DFT results

Al2TeSe4 (I4/m) by DFT-PBEsol → directionally averaged long-wavelength refractive index 3.097
tetragonal In3BP4 (P-4m2, tetragonal) by MS0 → directionally averaged hole effective mass (harmonic mean) 0.210 m_e
trigonal MgZn7S7Se (P3m1, trigonal) by DFT-r2SCAN → formation energy -1.04 eV atom⁻¹
cubic ScAlRh2 (Fm-3m, cubic) by MS2 → formation energy -1.10 eV atom⁻¹